Simulation summary

delta-molybdenum mononitride [P6_3mc] by RPBE//rev-vdW-DF2 (remark: not checked against measurements) → ΔH_f(298 K) from Mo(s) and N2(g, 1 bar), harmonic approximation -0.223 eV atom⁻¹
scandium iodide [R-3] by r2SCAN+rVV10//rev-vdW-DF2 (remark: not checked against measurements; counts from a magnetic state of an element, which rev-vdW-DF2 finds nonmagnetic) → ΔH_f(298 K) from Sc(s) and I2(g, 1 bar), harmonic approximation -1.727 eV atom⁻¹
MnP-type ruthenium monophosphide by rev-vdW-DF2 (remark: not checked against measurements; has imaginary modes) → ΔH_f(298 K) from Ru(s) and P(s, black), harmonic approximation -0.549 eV atom⁻¹
Mo3P [I-42m] by RPBE//rev-vdW-DF2 (remark: not checked against measurements) → ΔH_f(298 K) from Mo(s) and P(s, black), harmonic approximation -0.350 eV atom⁻¹
alpha-diniobium carbide [Pnma] by r2SCAN+rVV10//rev-vdW-DF2 (remark: not checked against measurements) → ΔH_f(298 K), harmonic approximation -0.621 eV atom⁻¹
NiSi2 [Fm-3m] by r2SCAN+rVV10//rev-vdW-DF2 → ΔH_f(298 K), harmonic approximation -0.361 eV atom⁻¹
α-divanadium carbide by optB88-vdW//rev-vdW-DF2 (remark: not checked against measurements) → ΔH_f(298 K), harmonic approximation -0.523 eV atom⁻¹
HgI2-type zinc chloride by RPBE//rev-vdW-DF2 (remark: not checked against measurements; has imaginary modes) → ΔH_f(298 K) from Zn(s) and Cl2(g, 1 bar), harmonic approximation -1.098 eV atom⁻¹